crystal	space group	system	functional	remark	result
TaNbC2 (tantalum niobium carbide)	R-3m	pressurized to 6 GPa	PBEsol	-	density of states N(E) averaged over approximately EF ± 0.2 eV 0.330 states/eV per atom; mean magnitude of the group velocity on the Fermi surface 7.788 10⁵ m/s
ZrVMnOs intermetallic	F-43m	-	PBE	doubtful	density of states N(E) averaged over approximately EF ± 0.2 eV 0.305 states/eV per atom
SrCuNiAs2	I-4m2	+0.75% biaxial strain in the (110) plane	PBE	-	density of states N(E) averaged over approximately EF ± 0.2 eV 0.469 states/eV per atom
InGa3N2As2	Pm	+0.5% axial strain in the [010] direction	PBE	-	density of states N(E) averaged over approximately EF ± 0.2 eV 0.127 states/eV per atom; E_strain 0.144 meV/atom; uniaxial stress σ (positive in tension) 0.487 GPa